Simulation summary

- gaseous RuO3F⁺, singlet, cation of: fluorotrioxoruthenium: ωB97X-D3(BJ) zero-point energy correction 0.356 eV, lowest harmonic frequency 262 cm-1, maximum harmonic wavenumber ν̃_max 1118 cm-1
- amorphous In-Ga-Zn oxide (In:Ga:Zn = 3:1:2), O atom (bonded to 4 Zn; 3.00 Å from the defect) at interstitial H (charge -1; as a hydroxyl; nearest metals Zn at 2.4 Å, Zn at 2.4 Å, Zn at 2.5 Å, In at 2.8 Å and In at 2.9 Å): r2SCAN meta-GGA (remark: not checked against measurements; a learned potential made the glass; metals trap two of the electrons, and in HSE06 such forms are almost never as stable as charge +1; without the cell's charged background, about 0.2 eV higher per unit of positive charge; with the core hole its sign may differ) initial-state O 1s core-level binding energy shift relative to the O average in the defect-free film 0.06 eV, O 1s binding energy shift without final-state effects, relative to the same atom in the absence of the defect 0.10 eV
- first transition state in the aqueous cleavage of the Si-O bond of Si(OH)F2-OH by acid hydrolysis with H3O⁺, 3 further explicit waters, etchant at 1 mol/L, associative path; at this point: Si-O forms: B3LYP-D4/C-PCM distance between the central Si and the leaving O 1.641 Å, magnitude of the unstable-mode frequency 57 cm-1, interatomic distance r(Si-O) for the developing bond 2.403 Å, angle between the incoming and leaving groups at the reaction center 81 deg
- gaseous MoCp(OH)2⁻, triplet, anion of: (cyclopentadienyl)dihydroxomolybdenum: ωB97X-D3(BJ) zero-point energy correction 2.944 eV
- GeH(SiH₃)₂-H + OH⁻ (aqueous Ge-H cleavage, SiGe cluster model), 3 additional explicit water molecules, 1 M etchant, direct pathway without adduct formation: LC-ωPBE-D3(BJ)/SMD//B3LYP-D4 (remark: this method missed its lab check) relative Gibbs energy of the pre-reactive complex (25 °C, separated reactants as zero) 34.9 kJ mol⁻¹, activation free energy ΔG‡ for Ge–H scission with Ge–O bond formation and H transfer at 25 °C (referenced to infinitely separated reactants) 129.9 kJ mol⁻¹, ΔGPC relative to isolated reactants (T = 25 °C) 28.1 kJ mol⁻¹
- a free-standing (100) film of 8 cation layers cut from tetragonal (P42/nmc) Hf0.5Zr0.5O2, indexed on a 3.6 × 3.6 × 5.2 Å cell, Hf and Zr in alternate planes, with 2 H2O taken up on each face per 37 Å² cell: r²SCAN+rVV10 (remark: not checked against measurements) surface stress along the 5.18 Å cell edge (tensile positive) -1.03 N/m, in-plane surface stress normal to the 5.18 Å lattice vector (positive = tensile) 2.31 N/m, absolute in-plane shear surface stress parallel to the 5.18 Å cell edge 0.74 N/m
- OsAl [Pm-3m], Osᵢ: r2SCAN meta-GGA (remark: not checked against measurements; uses lower magnetic states in which it wasn't relaxed) migration activation volume 0.2 Å^3, Vineyard prefactor 4.1 THz, magnitude of the unstable-mode frequency at the saddle point 1.0 THz
- isolated Ni⁰–Pb⁰ atom pair, lowest-lying state found, measured from the free-atom dissociation limit: scalar-relativistic PBE0 (remark: not checked against measurements) interaction energy ΔE_int at 0.35 Å 8084.1 eV, interaction energy ΔE_int at 0.4 Å 5533.7 eV, interaction energy ΔE_int at 0.45 Å 3915.4 eV, interaction energy ΔE_int at 0.5 Å 2821.7 eV, interaction energy ΔE_int at 0.6 Å 1493.3 eV, interaction energy ΔE_int at 0.7 Å 831.2 eV
- SiHF₃* → SiHF₂* + F* on W(110): RPBE//rev-vdW-DF2 (remark: it probably has a faster way to split; the saddle is mainly another motion than the bond's breaking) apparent activation energy relative to the gas-phase reactant 0.78 eV
- 4H-SiC, C_Si–Hᵢ pair, 4H polytype, charge -1, Cs symmetry, local vibrational mode: the highest of 3, mainly a stretch of C-H: r2SCAN meta-GGA (remark: rough, as the stretch pulls hard on its neighbours) harm. freq. 2592 cm-1, wavenumber ν̃ in the harmonic approximation for ²H on the defect's H site 1900 cm-1, ω_harm (¹²C → ¹³C at the defect's C) 2585 cm-1
- initially bare AlN(10-10), after replacing 4.3 N per nm² by 3 Br each, 0.93 nm² cell: r²SCAN+rVV10 (remark: a rebuilt layer, which a real surface needn't reach) mean Bader charge before modification of surface Al bonded to 1 Br of the added atoms 2.47 e, mean QTAIM (Bader) atomic charge of surface Al in the modified surface, 1 added Br attached 2.47 e, pre-modification average Al–N back-bond distance (bonds that remain unbroken) at surface Al sites that bind 1 added Br 1.864 Å, average length of the unbroken Al–N back bonds after surface modification, for surface Al atoms with 1 added Br attached 1.863 Å
- HfCl4 adsorbed on GaAs(100)-(2×2), ending in As-S pairs, associative (non-dissociative) adsorption at 0.78 nm⁻²: rev-vdW-DF2//r²SCAN+rVV10 (remark: not checked against measurements) adsorption energy E_ads (negative = exothermic) -0.79 eV